DFT results

Within B2GP-PLYP-D3(BJ)//ωB97X-D3(BJ), the gas-phase dissociative electron attachment e⁻ + Si2F6 → SiF3SiF2 + F⁻ (parent molecule: hexafluorodisilane) (remark: not checked against measurements) is found to have a thermochemical threshold at 0 K of 3.42 eV.
Within scalar-relativistic r²SCAN, an isolated neutral Ne–Cr atom pair (lowest electronic state found, relative to the separated-atom limit) (remark: not checked against measurements) is found to have an interatomic potential at 0.9 Å of 71.42 eV, an interatomic potential at 1 Å of 47.56 eV, an interatomic potential at 1.1 Å of 30.46 eV, an interatomic potential at 1.2 Å of 19.31 eV, an interatomic potential at 1.3 Å of 12.28 eV and an interatomic potential at 1.4 Å of 7.935 eV.
Within RPBE//rev-vdW-DF2, the dissociation of adsorbed CH₃C(CH)CH₂ into adsorbed CH₃C(CH)CH and H on the Al/Ir-terminated IrAl(110) surface is found to have an activation energy (E_a) relative to the adsorbed reactant state of 0.46 eV.
Within RPBE//rev-vdW-DF2, the reaction RuCl3* → RuCl2* + Cl* on Al-terminated RuAl(100) (remark: this method puts whole depositions too far uphill; a bond is so stretched that an adsorbate may be little more than its pieces) is found to have a ΔE_rxn (species adsorbed separately) of -0.74 eV.
The mean line of the regular C atoms inside the 4H-SiC in a stack of SiO2 on the polar faces of 4H-SiC (model 4) was studied in r²SCAN ΔSCF on HSE06 geometries (remark: one small model of the interface), where its C 1s binding energy relative to the 4H-SiC valence band maximum, calibrated to one measured line equals 281.80 eV.
Within r²SCAN+rVV10//rev-vdW-DF2, MoHCl3 adsorbed on Mo(110) (remark: the same calculation in rev-vdW-DF2 missed its lab check; some starts fell apart, so it may be short-lived) is found to have a ΔE_f (vs. Mo(s), HCl(g), H₂(g)) of -5.50 eV.
Within r²SCAN+SOC + Boltzmann transport with a constant relaxation time, HfIrSn (P-62m, no. 189) (r2SCAN-optimized geometry) (remark: the same calculation in r2SCAN missed its lab check on Hall coefficients for a constant mean free path; so anisotropic that a polycrystal's value can lie far from the mean; numerically unsure, as it hardly conducts in one direction) is found to have an ordinary R_H at 295 K (H ∥ a, low-field limit, negative if electron-like) of 11.3 ×10⁻¹⁰ m³/C, an ordinary part of the weak-field Hall coefficient at 295 K for H//c (R_H < 0 if electron-like) of 49.2 ×10⁻¹⁰ m³/C and an orientation-averaged normal Hall coefficient at 295 K (low field, negative for n-type conduction) of 23.9 ×10⁻¹⁰ m³/C.
Within harmonic free energies on RPBE//rev-vdW-DF2, H-covered HfN(100) surface with Hf/N termination (atomic H adlayer) (simulation cell of 1.03 nm² in the surface plane) (remark: not checked against measurements; rough, and ignores reactions) is found to have an equilibrium adsorbate coverage at 200 °C, p(H₂) = 10 Pa of 0.0 per nm², an equilibrium adsorbate coverage at 300 °C, p(H₂) = 10 Pa of 0.0 per nm² and an equilibrium adsorbate coverage at 400 °C, p(H₂) = 10 Pa of 0.0 per nm².
Within rev-vdW-DF2, Ni(dmap) adsorbed on Ni/Si-terminated NiSi(010) (axes b < a < c) (dmap: 1-dimethylamino-2-propoxide) is found to have a longest C-N bond length in the adsorbate of 1.50 Å.
Within HSE06 (relaxed in HSE06), the fluorine-on-oxygen substitutional defect in InGaZnO₄ (amorphous) (O site with Zn–O = 1.91 Å and In–O = 2.16, 2.16, 2.29 Å before defect formation, E_F = E_CBM, chemical potentials from ½F₂ and ½O₂) (remark: a learned potential made the glass; not checked against measurements; one site in one model; includes a lasting rearrangement of the glass) is found to have an E_f (q = -1) of 1.32 eV.
Within a mean-field microkinetic model on r²SCAN+rVV10//rev-vdW-DF2 (worse than guessing on published processes), Rh thermal ALD process [RhCl(CO)₂]2/CH₃CH₂I/H₂ on Rh(111) (doses: 10 Pa for 2 s then 100 Pa for 10 s then 100 Pa for 10 s, with 5 s purges) (remark: this model missed its lab check; the model has no sink for the precursor's carbon, so any that stays limits growth; the slab's lower magnetic state isn't used; no growth of Rh; that may be false, as this functional puts deposition too far uphill; not yet steady) is found to have a net areal density of Rh atoms added per cycle at 100 °C of 0.010 atoms/nm².
Within CCSD(T)//ωB97X-D3(BJ), gaseous In(OH2) (name: aquaindium) (remark: not checked against measurements) is found to have a vertical IE of 5.05 eV, an adiabatic ionization potential of 5.02 eV, an adiabatic EA (anion relaxes to weakly associated fragments) of 0.51 eV and a vertical photodetachment energy of the anion (loosely associated fragments) of 0.62 eV.